1. 4H-SiC (P63mc), Sc on Si's site next to interstitial O, 4H polytype, charge -3, on the Si site with 4 C at 1.88 to 1.89 Å, atom: Sc with 1 O at 1.98 Å and 4 C at 2.15 to 2.23 Å, part of the defect: HSE06 ΔSCF on r2SCAN geometries (remark: such values missed their lab check, which had only other elements) ΔE_B(Sc 2p) relative to Sc_Si (q = -1) -0.89 eV